Calculated properties

r2SCAN+rVV10 with HSE06 band edges run on F-43m LuNiSb(110) on F-43m BP(110) finished: valence band offset (film relative to the substrate) = 0.608 eV, conduction band offset (film relative to the substrate) = -0.998 eV
r2SCAN+rVV10 run on gold(111)/zinc oxide (10−10) interface finished: equilibrium interfacial distance d_0 = 2.33 Å
r2SCAN+rVV10 run on YPS4 bilayer finished: normal interface stiffness (K_nn) = 36.2 GPa/nm, shear stiffness K_s = 14.4 GPa/nm, interlayer gap d_gap (nucleus to nucleus) = 1.67 Å
r2SCAN+rVV10 with HSE06 band edges run on tetragonal silver gallium selenide (101) with a cubic titanium nitride (100) overlayer (remark: this method failed a lab check: a barrier's change between two metals on one substrate) finished: Schottky barrier to the conduction band = 0.970 eV, Schottky barrier to the valence band = 0.419 eV
r2SCAN+rVV10 run on P63/mcm Ti5Si3(10-10) on Cmcm NiB(010) finished: interface separation energy = 3.94 J/m2, minimum atom–atom distance between film and substrate = 2.33 Å, ΔΦ (film relative to the substrate) = -1.49 eV
r2SCAN+rVV10 run on scandium trialuminide (111)/beryllium oxide (10−10) interface (remark: this method failed a lab check: a work of adhesion's change between two substrates) finished: work of interfacial separation per unit area = 0.510 J/m2, W_ad (capped at 2γ_metal) = 0.510 J/m2, equilibrium wetting angle θ_eq = 131 °
r2SCAN+rVV10 with HSE06 band edges run on cubic SrN2O6(110)/tetragonal copper gallium diselenide (110) finished: valence band offset (film relative to the substrate) = -4.19 eV, conduction band offset (film relative to the substrate) = 0.230 eV
r2SCAN+rVV10 run on Hg3SiS2F6 [P-3m1, No. 164] finished: E_f = -1.99 eV atom⁻¹
r2SCAN+rVV10 with HSE06 band edges run on I4/mmm SrO2(001) on R-3c AlF3(01-12) finished: valence band offset (film relative to the substrate) = 7.65 eV, conduction band offset (film relative to the substrate) = 1.61 eV
r2SCAN+rVV10 run on Fm-3m CeO2(111) on Fd-3m Ge(111) finished: interface separation energy = 2.05 J/m2, minimum atom–atom distance between film and substrate = 1.80 Å, interface dipole = -0.0282 eV
r2SCAN+rVV10 run on Pnma Ru2Si(010) on P42/nmc HfO2(100) (remark: this method failed a lab check: work of separation) finished: interface separation energy = 1.63 J/m2
r2SCAN+rVV10 run on tetragonal dimolybdenum boride (001)/tetragonal ditungsten boride (001) finished: interface separation energy = 7.15 J/m2, minimum atom–atom distance between film and substrate = 2.15 Å, ΔΦ (film relative to the substrate) = 0.00783 eV
r2SCAN+rVV10 with HSE06 band edges run on orthorhombic germanium selenide (100) with a CuAu-type NbIr(101) overlayer (remark: this method failed a lab check: a barrier's change between two metals on one substrate) finished: Schottky barrier to the conduction band = 0.388 eV, Schottky barrier to the valence band = 0.944 eV
r2SCAN+rVV10 run on gold(111)/strontium fluoride (111) interface (remark: this method failed a lab check: a work of adhesion's change between two substrates) finished: work of interfacial separation per unit area = 0.450 J/m2, W_ad (capped at 2γ_metal) = 0.448 J/m2, equilibrium wetting angle θ_eq = 129 °
r2SCAN+rVV10 with HSE06 band edges run on monoclinic yttrium orthosilicate (20-1) with a fcc copper(111) overlayer (remark: this method failed a lab check: a barrier's change between two metals on one substrate) finished: Schottky barrier to the conduction band = 2.58 eV, Schottky barrier to the valence band = 3.98 eV
r2SCAN+rVV10 run on tetragonal yttrium disilicide (001)/cubic calcium sulfide (100), coincidence cell 2 finished: minimum atom–atom distance between film and substrate = 2.75 Å, interface dipole = 1.12 eV